DFT results

- hexagonal La2O3 (P-3m1), N on O's site next to Zr on La's site, charge +1, spin 1/2, on the O site with 6 La at a mean 2.73 Å, about C1 symmetry, nucleus: La with 6 O at 2.36 to 2.81 Å and 1 N at 2.64 Å, 2.64 Å from the atom with the most spin: DD-PBE0 on HSE06 geometries (remark: this charge is never the stable one; the isotropic part lacks core polarization) isotropic hyperfine constant a_iso of ¹³⁹La 138 MHz, anisotropic HF constant b of ¹³⁹La (defined by A∥ = a + 2b) 41.4 MHz